Calculated properties

triclinic In₂CuAgSe₂S₂ [P1, No. 1] | DFT-PBEsol | G_VRH: 19.39 GPa | polycrystalline Young's modulus (Hill): 52.75 GPa | highest zone-center phonon frequency of the computed cell: 302.3 1/cm | ΔE_mix vs. I4̄ AgCuIn₂Se₄ and I4̄ AgCuIn₂S₄: 1.299 meV/atom | isotropic Poisson ratio (VRH): 0.360 | longitudinal acoustic velocity (polycrystalline average): 4.049 km/s
gamma-germanium telluride [Pnma, No. 62], +3% biaxial strain in the (001) plane, other dimensions held | r²SCAN+rVV10 | mean NN distance: 2.788 Å | minimum first-shell distance around Te: 2.788 Å | distance from tellurium to the furthest atom in its first coordination sphere: 3.431 Å